- Cd1 Sn2 Te4 Zn1 in P3m1, no. 156, 2/2 superlattice: rev-vdW-DF2 ΔE$_f$ -0.19 eV per atom
- S1 Se1 Ta1 in Cm, no. 8: r²SCAN+rVV10 (remark: doubtful: it includes the strain energy of another functional's geometry) ΔE$_f$ -1.08 eV per atom
- AlB2-type VB2 in P6/mmm: DFT (LDA) (remark: doubtful: it includes the strain energy of another functional's geometry) ΔE$_f$ -0.79 eV per atom; vs observed: formation enthalpy = -203.76 kJ/mol, or -0.70394 eV/atom (298 K)
- Hf2 In1 N1 in R$\bar{3}$m, no. 166: RPA@r²SCAN ΔE$_f$ -1.00 eV per atom
- ζ-Nb$_4$C$_3$: DFT-PBEsol ΔE$_f$ -0.64 eV per atom
- As2 Fe3 Ti2 in R3m, no. 160: MS2 (remark: doubtful: it includes the strain energy of another functional's geometry) ΔE$_f$ -0.54 eV per atom
- La1 Ni1 in P6$_3$/mmc, no. 194: DFT-PBEsol ΔE$_f$ -0.26 eV per atom; vs observed: La1 Ni1 (Cmcm): formation enthalpy = -49.6 kJ/mol (298 K, high temperature calorimetry)
- As1 Bi1 Hg4 Sr1 in R3m, no. 160, 1/1 superlattice: MS-B86bl (remark: doubtful: it includes the strain energy of another functional's geometry) ΔE$_f$ -0.24 eV per atom
- Co3 Pt1 Si4 Zr2 in P$\bar{4}$m2, no. 115: DFT (LDA) (remark: doubtful: it includes the strain energy of another functional's geometry) ΔE$_f$ -0.93 eV per atom
- alpha-platinic oxide in P$\bar{3}$m1, no. 164: r²SCAN+rVV10 ΔE$_f$ -0.60 eV per atom; vs observed: PtO2 (phase not stated): formation enthalpy = -134 kJ/mol (298 K)
- Nb2Cu in I4/mcm: DFT-r2SCAN ΔE$_f$ 0.08 eV per atom
- TaRuSi in P-6m2: DFT-r2SCAN ΔE$_f$ -0.54 eV per atom
- C1 N1 Nb1 Sc1 in P$\bar{6}$m2, no. 187, 2/2 superlattice: PET-OMat-S (machine-learned potential) ΔE$_f$ -1.08 eV per atom
- Ca3 Sr3 Zn2 in Pmmm, no. 47, 1/1 superlattice: DFT-r2SCAN ΔE$_f$ -0.09 eV per atom
- InSeH in Pm: PET-OMAD-S+D3(BJ) (machine-learned potential) (remark: doubtful: it relaxed to a cell whose proportions differ from the given one's by over 8%) ΔE$_f$ -0.26 eV per atom
- Co1 Ta1 Ti1 W1 in F$\bar{4}$3m, no. 216: PET-OMat-S (machine-learned potential) ΔE$_f$ -0.13 eV per atom